[DFT-r2SCAN] As1 Ga1 Rh4 in Pmc21, No. 26: As quadrupolar coupling constant C_Q (absolute value) = 44.4 MHz, maximum arsenic nuclear quadrupole resonance (NQR) frequency = 22.6 MHz
[r2SCAN+U+rVV10] Tl2NiMn2O6 in R-3: O quadrupolar coupling constant C_Q (absolute value) = 2.85 MHz, maximum oxygen nuclear quadrupole resonance (NQR) frequency = 0.856 MHz
[DFT-r2SCAN] Ba1 Ga3 Ni2 in Cmcm, No. 63: Ni quadrupolar coupling constant C_Q (absolute value) = 5.69 MHz, maximum nickel nuclear quadrupole resonance (NQR) frequency = 2.99 MHz
[DFT-r2SCAN] Al9 Ca1 Pd2 in I41/amd, No. 141: Pd quadrupolar coupling constant C_Q (absolute value) = 28.5 MHz, maximum palladium nuclear quadrupole resonance (NQR) frequency = 8.21 MHz
[r2SCAN+rVV10] As1 Ba2 Ga1 N1 in P21/m, No. 11: As quadrupolar coupling constant C_Q (absolute value) = 86.3 MHz, maximum arsenic nuclear quadrupole resonance (NQR) frequency = 49.0 MHz, N-site V_zz = 3.03 ×10²¹ V/m², EFG asymmetry parameter η at the N site = 0.85, N quadrupolar coupling constant C_Q (absolute value) = 1.50 MHz, maximum nitrogen nuclear quadrupole resonance (NQR) frequency = 1.44 MHz
[DFT-r2SCAN] Hf1 Mo2 Ta6 in C2/m, No. 12: Mo quadrupolar coupling constant C_Q (absolute value) = 1.81 MHz, maximum molybdenum nuclear quadrupole resonance (NQR) frequency = 0.518 MHz
[DFT-r2SCAN] Mg1 Pt3 Sr2 Zn4 in P-4m2, No. 115: Mg quadrupolar coupling constant C_Q (absolute value) = 3.08 MHz, maximum magnesium nuclear quadrupole resonance (NQR) frequency = 0.924 MHz
[DFT-r2SCAN] Li2 S4 Si1 Sr1 in I-42m, No. 121: Sr quadrupolar coupling constant C_Q (absolute value) = 7.85 MHz, maximum strontium nuclear quadrupole resonance (NQR) frequency = 1.31 MHz, Si-site V_zz = 0.27 ×10²¹ V/m², EFG asymmetry parameter η at the Si site = 0.00, S-site V_zz = 10.4 ×10²¹ V/m², EFG asymmetry parameter η at the S site = 0.14
[r2SCAN+rVV10] C10H8Br2CdCl2N2 in P21/c, No. 14: Cl quadrupolar coupling constant C_Q (absolute value) = 12.4 MHz, maximum chlorine nuclear quadrupole resonance (NQR) frequency = 6.25 MHz
[DFT-r2SCAN] Nb1 Ta2 Zr1 in P4/mmm, No. 123: Ta quadrupolar coupling constant C_Q (absolute value) = 283 MHz, maximum tantalum nuclear quadrupole resonance (NQR) frequency = 60.7 MHz, Nb-site V_zz = 5.55 ×10²¹ V/m², EFG asymmetry parameter η at the Nb site = 0.00, Nb quadrupolar coupling constant C_Q (absolute value) = 43.0 MHz, maximum niobium nuclear quadrupole resonance (NQR) frequency = 7.16 MHz
[r2SCAN+rVV10] Cl8 H2 Nb1 Rb1 in P-1, No. 2: Nb quadrupolar coupling constant C_Q (absolute value) = 10.2 MHz, maximum niobium nuclear quadrupole resonance (NQR) frequency = 1.56 MHz, H-site V_zz = 2.16 ×10²¹ V/m², EFG asymmetry parameter η at the H site = 0.01, H quadrupolar coupling constant C_Q (absolute value) = 0.149 MHz, maximum hydrogen nuclear quadrupole resonance (NQR) frequency = 0.112 MHz
[DFT-r2SCAN] Cu1 Ni1 in Cmmm, No. 65: Cu quadrupolar coupling constant C_Q (absolute value) = 2.07 MHz, maximum copper nuclear quadrupole resonance (NQR) frequency = 1.03 MHz
[r2SCAN+U] KCaCrO4 in P21/m: Ca quadrupolar coupling constant C_Q (absolute value) = 1.93 MHz, maximum calcium nuclear quadrupole resonance (NQR) frequency = 0.399 MHz, Cr-site V_zz = 7.14 ×10²¹ V/m², EFG asymmetry parameter η at the Cr site = 0.19, Cr quadrupolar coupling constant C_Q (absolute value) = 25.9 MHz, maximum chromium nuclear quadrupole resonance (NQR) frequency = 13.0 MHz
[DFT-r2SCAN] Al1 Pd3 Zn2 Zr3 in Amm2, No. 38: Al quadrupolar coupling constant C_Q (absolute value) = 2.11 MHz, maximum aluminum nuclear quadrupole resonance (NQR) frequency = 0.580 MHz
[DFT-r2SCAN] Hf1 Rh1 Sc2 in Cmcm, No. 63: Hf quadrupolar coupling constant C_Q (absolute value) = 1504 MHz, maximum hafnium nuclear quadrupole resonance (NQR) frequency = 298 MHz, Rh-site V_zz = 11.1 ×10²¹ V/m², EFG asymmetry parameter η at the Rh site = 0.19
[DFT-r2SCAN] LaScPt2Sn2 in P-3m1: Sc quadrupolar coupling constant C_Q (absolute value) = 11.4 MHz, maximum scandium nuclear quadrupole resonance (NQR) frequency = 2.45 MHz, Sn-site V_zz = 14.4 ×10²¹ V/m², EFG asymmetry parameter η at the Sn site = 0.00
[DFT-r2SCAN] Rb2InRhO4 in P-3m1: In quadrupolar coupling constant C_Q (absolute value) = 105 MHz, maximum indium nuclear quadrupole resonance (NQR) frequency = 17.4 MHz, Rh-site V_zz = -4.28 ×10²¹ V/m², EFG asymmetry parameter η at the Rh site = 0.00
[r2SCAN+rVV10] Cl7 Cu2 K2 in P-1, No. 2: Cu quadrupolar coupling constant C_Q (absolute value) = 66.8 MHz, maximum copper nuclear quadrupole resonance (NQR) frequency = 33.4 MHz
[DFT-r2SCAN] Al1 Ir1 O6 Pd1 in P-31c, No. 163: O quadrupolar coupling constant C_Q (absolute value) = 6.54 MHz, maximum oxygen nuclear quadrupole resonance (NQR) frequency = 1.79 MHz
[DFT-r2SCAN] Cs2 O6 Pd1 Pt3 in R-3m, No. 166: O quadrupolar coupling constant C_Q (absolute value) = 3.56 MHz, maximum oxygen nuclear quadrupole resonance (NQR) frequency = 1.03 MHz
[DFT-r2SCAN] Cr1 Pd6 Sc1 in P4/mmm, No. 123: Cr quadrupolar coupling constant C_Q (absolute value) = 2.99 MHz, maximum chromium nuclear quadrupole resonance (NQR) frequency = 1.50 MHz
[r2SCAN+rVV10] Bi2 La4 N2 Sb1 in C2/m, No. 12: Sb quadrupolar coupling constant C_Q (absolute value) = 746 MHz, maximum antimony nuclear quadrupole resonance (NQR) frequency = 224 MHz, N-site V_zz = -1.32 ×10²¹ V/m², EFG asymmetry parameter η at the N site = 0.42, N quadrupolar coupling constant C_Q (absolute value) = 0.653 MHz, maximum nitrogen nuclear quadrupole resonance (NQR) frequency = 0.558 MHz
[r2SCAN+U] MnGaMoO6 in P42nm: Ga quadrupolar coupling constant C_Q (absolute value) = 6.14 MHz, maximum gallium nuclear quadrupole resonance (NQR) frequency = 3.48 MHz, Mo-site V_zz = 10.1 ×10²¹ V/m², EFG asymmetry parameter η at the Mo site = 0.87, Mo quadrupolar coupling constant C_Q (absolute value) = 5.36 MHz, maximum molybdenum nuclear quadrupole resonance (NQR) frequency = 1.45 MHz
[DFT-r2SCAN] Ca1 Mg1 O6 Te2 in C2/c, No. 15: Mg quadrupolar coupling constant C_Q (absolute value) = 8.48 MHz, maximum magnesium nuclear quadrupole resonance (NQR) frequency = 2.46 MHz, Te-site V_zz = -46.5 ×10²¹ V/m², EFG asymmetry parameter η at the Te site = 0.17
[DFT-r2SCAN] Cu4 Na1 Sb2 in R-3m, No. 166: Sb quadrupolar coupling constant C_Q (absolute value) = 57.3 MHz, maximum antimony nuclear quadrupole resonance (NQR) frequency = 17.2 MHz
[r2SCAN+rVV10] C8H7BrO2Ru in P-1, No. 2: Br quadrupolar coupling constant C_Q (absolute value) = 327 MHz, maximum bromine nuclear quadrupole resonance (NQR) frequency = 163 MHz
[DFT-r2SCAN] Co1 Cr1 Ni3 in P21/m, No. 11: Co quadrupolar coupling constant C_Q (absolute value) = 22.7 MHz, maximum cobalt nuclear quadrupole resonance (NQR) frequency = 4.44 MHz
[DFT-r2SCAN] Ge1 Hf4 P1 in P4/mcc, No. 124: Ge quadrupolar coupling constant C_Q (absolute value) = 59.3 MHz, maximum germanium nuclear quadrupole resonance (NQR) frequency = 9.88 MHz, P-site V_zz = 6.88 ×10²¹ V/m², EFG asymmetry parameter η at the P site = 0.00
[r2SCAN+U] F1 Mn1 O1 in P41212, No. 92: O quadrupolar coupling constant C_Q (absolute value) = 6.99 MHz, maximum oxygen nuclear quadrupole resonance (NQR) frequency = 2.09 MHz, F-site V_zz = 8.58 ×10²¹ V/m², EFG asymmetry parameter η at the F site = 0.90
[r2SCAN+rVV10] Br1 Cl1 O2 Rb6 in Cmmm, No. 65: Br quadrupolar coupling constant C_Q (absolute value) = 12.1 MHz, maximum bromine nuclear quadrupole resonance (NQR) frequency = 6.38 MHz, Cl-site V_zz = 0.52 ×10²¹ V/m², EFG asymmetry parameter η at the Cl site = 0.23, Cl quadrupolar coupling constant C_Q (absolute value) = 1.03 MHz, maximum chlorine nuclear quadrupole resonance (NQR) frequency = 0.522 MHz
[r2SCAN+rVV10] Na8Sb2S in C2/m: S quadrupolar coupling constant C_Q (absolute value) = 3.69 MHz, maximum sulfur nuclear quadrupole resonance (NQR) frequency = 1.89 MHz
[r2SCAN+rVV10] Th2RuSe in R-3m: Ru quadrupolar coupling constant C_Q (absolute value) = 81.5 MHz, maximum ruthenium nuclear quadrupole resonance (NQR) frequency = 24.4 MHz, Se-site V_zz = 1.00 ×10²¹ V/m², EFG asymmetry parameter η at the Se site = 0.00